Calculated properties

According to PBE0@PBE, a freestanding sheet of Sb2S2BrI (space group Pmn21, orthorhombic) (2 ML) (remark: doubtful: the step to a band edge, which was taken from another method's bands, may not hold here) has an ionization energy of 6.5 eV. According to r2SCAN+D3(BJ)-ATM, SnHfCaBaO6 (space group I-4, tetragonal) has a highest phonon frequency at q = 0 for the cell used in the calculation of 792.2 cm⁻¹. According to rev-vdW-DF2, the half-Heusler NiHfSi(110) surface (10.1 Å thick) has a work function φ of 4.2 eV. According to r2SCAN+rVV10, NaSrPbLaTi4O12 (space group P-42m) has a V/N of 12 Å³ per atom. According to PBEsol, the (10-10) surface of PbSi5C6 (space group P31m) (14.4 Å film) has a calculated bandgap of 1.6 eV. At the rVV10 level, a freestanding sheet of MoVO5 (space group P4/n, tetragonal) (1 monolayer) shows a maximum site-projected spin moment of 0.554 Bohr magnetons. At the PBE level, neutral V_Si (next to 3 Mo, 5 Si and 2 W) in MoW2Si6 (space group C222, orthorhombic) (36-atom supercell, elemental reference states) shows an energy of formation of 1.0 eV. According to MACE-MPA-0 (machine-learned potential), Si4GeC3 (space group P-43m, cubic) has a highest phonon frequency at q = 0 for the cell used in the calculation of 585.8 cm⁻¹ and an energy of mixing ΔE_mix (reference states: SiGe and SiC, both in space group F-43m) of 354.6 meV per atom.